formula & symmetry & case & measured & method & remark & result \\
\hline
Ag1 I1 & P6$_{3}$mc, no. 186 & neutral I vacancy (site 1 of 2), 32-atom cell & - & rVV10 & doubtful: the moment doesn't fit the electron count, so bands are partly filled on this k-mesh & total spin magnetic moment of the cell 0.556 μB; maximum local spin moment 0.057 μB \\
Al3 In3 P5 Sb1 & Pm, no. 6 & - & - & HSE06 & - & calculated widest DOS gap near the Fermi level E$_{F}$ 0.887 eV; calculated HOMO-LUMO energy gap ΔE$_{HL}$ 0.887 eV \\
LiSrBi & Pnma & (100) surface, 16.2 Å film & - & LDA & - & IP 3.85 eV \\
Co12 Mo1 Nb2 Ta1 & I4mm, no. 107 & neutral Mo on the Co site (site 3 of 4), 32-atom cell & - & PBEsol & - & density of electronic states g(E) within roughly 0.4 eV on either side of the Fermi level 0.971 states/eV per atom \\
C6 Hf1 Nb2 Ti3 & C2/m, no. 12 & neutral Ti vacancy (site 1 of 2), 36-atom cell & - & r²SCAN+SOC & - & density of electronic states g(E) within roughly 0.4 eV on either side of the Fermi level 0.239 states/eV per atom \\
Cu1 Sc4 Zr1 & P4/mmm, no. 123 & neutral interstitial N atom, 24-atom cell, from the pure elements & - & BLYP & doubtful: it includes the strain energy of another functional's geometry & formation energy E$_{f}$ -4.12 eV \\
A15 Nb$_{3}$Ir & - & Nb-site Ge, 1 in 24 & - & r²SCAN+SOC & - & density of electronic states g(E) within roughly 0.4 eV on either side of the Fermi level 0.655 states/eV per atom \\
Co1 Ir3 & P$\bar{6}$m2, no. 187 & (11$\bar{2}$0) facet, 8.1 Å film & - & r2SCAN & doubtful & specific surface energy 2.95 J m-2 \\
Al3 Au7 La2 & P2/m, no. 10 & Al-site Ga (next to 2 Al and 6 Au), 1 in 6 & - & OFR2 & - & density of electronic states g(E) within roughly 0.4 eV on either side of the Fermi level 0.455 states/eV per atom \\
Ca1 Cl4 S2 Sr3 & Pm, no. 6 & - & - & r²SCAN+D3(BJ) & doubtful & average electron effective mass 0.73 m_0 \\
Ti7Bi & I4/mmm & Mn substituting for Ti (next to 4 Bi and 8 Ti), 1 in 28 & - & r2SCAN & - & density of electronic states g(E) within roughly 0.4 eV on either side of the Fermi level 1.073 states/eV per atom; spin polarisation in the vicinity of the Fermi level -1.45 %; total spin magnetic moment of the cell 8.889 μB; maximum local spin moment 4.077 μB \\
Ba2LaTaO6 & R-3 & Se substituting for O, 1 in 18 & - & r2SCAN & - & calculated widest DOS gap near the Fermi level E$_{F}$ 3.013 eV; calculated HOMO-LUMO energy gap ΔE$_{HL}$ 3.013 eV \\
Mo1 Ta4 W3 & Pmmm, no. 47 & Ta-site Pb (next to 4 Mo and 4 W), 1 in 16 & - & HSE06 & - & density of electronic states g(E) within roughly 0.4 eV on either side of the Fermi level 0.596 states/eV per atom \\
B1 Ni2 Sc1 & P3$_{2}$12, no. 153 & Ni-site Cu, 1 in 18 & - & HSE06 & - & calculated HOMO-LUMO energy gap ΔE$_{HL}$ 0.000 eV \\
Co1 Cu5 Y6 & Immm, no. 71 & (001) facet, 21.6 Å film & - & BEEF-vdW & - & work function Φ 3.36 eV \\
Ti3Zn2Ga & P4/mmm & (110) surface, 4.0 Å film & - & PBEsol & - & work function Φ 3.88 eV \\
Ga1 Pd3 Pt12 & P4/mmm, no. 123 & neutral Pd on the Pt site (site 3 of 5), 32-atom cell & - & TM & - & density of electronic states g(E) within roughly 0.4 eV on either side of the Fermi level 1.264 states/eV per atom \\
Ga1 O4 Ta1 & Pna2$_{1}$, no. 33 & - & - & MACE-MPA-0 (machine-learned potential) & - & formation enthalpy -2.58 eV atom⁻¹ \\
Hf2 Rh3 Zr3 & Immm, no. 71 & - & - & PBEsol & without LO-TO splitting & highest Γ-point phonon frequency 204 cm⁻¹ \\
Rb2GeBr2I2 & I4/mmm & (001) surface, 9.1 Å film & - & TM & - & IP 4.69 eV \\
Al1 Lu1 Mg1 O4 & R3m, no. 160 & (11$\bar{2}$0) facet, 8.4 Å film & - & HISS & - & IP 7.01 eV \\
monoclinic Y$_{2}$O$_{3}$ & C2/m, no. 12 & O-site Se (site 5 of 5), 1 in 18 & undoped Y2O3 (cubic, Ia-3): band gap 5.6 eV & r²SCAN50 & - & calculated widest DOS gap near the Fermi level E$_{F}$ 7.941 eV; calculated HOMO-LUMO energy gap ΔE$_{HL}$ 7.941 eV \\
Al1 Ga3 N6 Sc2 & C2/m, no. 12 & - & - & r²SCAN+SOC & doubtful & hole conductivity effective mass (directional harmonic mean) 1.040 m_0 \\
Br3 Cl1 Cs2 Hg1 & Immm, no. 71 & - & - & PET-OMAD-S+D3(BJ) (machine-learned potential) & - & VRH shear modulus G 5.85 GPa; VRH Young's modulus 16.03 GPa; Poisson's ratio (Voigt–Reuss–Hill average) 0.369; longitudinal wave velocity of the polycrystalline aggregate 2.378 km s⁻¹; shear sound speed (polycrystalline) 1.082 km s⁻¹; Debye temperature from elastic constants 110.8 K \\